Simulation summary

Q: What does dielectric-dependent range-separated hybrid r2SCAN give for Hf atom occupying the N lattice site of a freestanding h-BN single layer (remark: a charge is only barely stable; such values missed their lab check)?
A: The (+/2+) charge transition level above the VBM is 0.09 eV and the vacuum-aligned ε(+2/+1) is -7.75 eV.

Task: estimate the r2SCAN ΔSCF on r2SCAN+rVV10 geometries result for a C atom (in CH3; bonded to 3 H, and to Ru of the surface) of reacted Hf(MeCp)2Me(OMe) (split into C13H17HfO (on O) and CH3 (on Ru)) on 0.25 ML O(hcp)/Ru(0001)-(2×2) (adsorbed at a surface density of 0.57 × 10¹⁴ per cm²) (remark: not checked against measurements; other products may be lower).
Answer: core-level C 1s binding-energy shift (relative to C bonded to 3 H and Hf in gaseous Hf(MeCp)2Me(OMe), after adding the adsorbate-free surface's work function) -0.40 eV, initial-state part of the C 1s shift (relative to C bonded to 3 H and Hf in gaseous Hf(MeCp)2Me(OMe), after adding the adsorbate-free surface's work function) 2.03 eV and final-state (screening) part of the C 1s shift (relative to C bonded to 3 H and Hf in gaseous Hf(MeCp)2Me(OMe), after adding the adsorbate-free surface's work function) -2.43 eV

Task: estimate the CCSD(T)//ωB97X-D3(BJ) result for the bimolecular gas-phase addition step HCOOH + MoOCl4 → Mo(HCOO)(OH)Cl4 (remark: not checked against measurements; a species has a lower, rearranged form).
Answer: ΔrH(298 K) 96.7 kJ mol⁻¹

Task: estimate the ωB97X-D3(BJ) result for the gas-phase ligand exchange Ir(hfac)(CO)2 + SiH3N(CH3)2 → Ir(N(CH3)2)(CO)2 + SiH3OC(CF3)(CHC(CF3)(O)) (hfac: hexafluoroacetylacetonate).
Answer: Ir-N distance (new bond, first product) 1.91 Å, Mayer bond order (MBO) of the newly formed Ir–N bond in the first product 1.10, Hirshfeld stockholder charge on the first product's iridium atom 0.06 e, Si-O bond length in the second product (bond formed by the reaction) 1.69 Å, BO_Mayer(Si–O) of the new bond in product 2 0.99 and Hirshfeld charge at the Si center of the second product 0.40 e

Task: estimate the r2SCAN ΔSCF on r2SCAN+rVV10 geometries result for an O atom (in C4H10GaO3; bonded to O and C) of the adsorbed product of the step O-GaEt2* + O3 → O-GaEt(OOOEt)* (earlier: GaEt3 binds at O-H and loses Et as C2H6) on α-cristobalite SiO2(101) with 4.9 single silanols per nm² (coverage 0.61 per nm²) (remark: not checked against measurements; the product may have lower forms).
Answer: O 1s binding energy minus that of O bonded to O in gaseous O3 -3.06 eV, initial-state component of the O 1s binding-energy shift with respect to O bonded to one other O in the free O3 molecule -1.43 eV and final-state contribution ΔE_final to the O 1s BE shift from O bonded to a neighboring O in gaseous O3 -1.63 eV

Task: estimate the DFT (r2SCAN) result for antipolar orthorhombic (Pbca) HfO2 doped with 12.5 cat.% Y, charge-compensated by oxygen vacancies on 3.12% of the O sites (on a (111) polar-phase template at -2% epitaxial strain, in its own energetically favored orientation, one Hf28Y4O62 quasirandom configuration) (remark: not checked against measurements).
Answer: shortest axis of the pseudocubic unit cell 5.048 Å, intermediate-length cell edge in the pseudocubic setting 5.094 Å and largest pseudocubic lattice parameter 5.194 Å

Q: What does hybrid DFT (HSE06) give for Sc substituting for Ta (Sc_Ta) in orthorhombic Ta3N5 (4c site, 6-fold coordinated by nitrogen, average site–N distance 2.08 Å) (remark: a lower state may be missing)?
A: The minimum stable charge q_min is -2 e.

Task: estimate the B2GP-PLYP-D3(BJ)//ωB97X-D3(BJ) result for the gas-phase dissociative electron attachment e⁻ + Cu(nacnac)(OH2) → Cu(OH2)⁻ (as loosely held pieces) + nacnac (nacnac: N,N'-dimethyl-2,4-pentanediiminato) (remark: not checked against measurements; spin-contaminated).
Answer: minimum energy thermochemically required for the reaction at 0 K 2.63 eV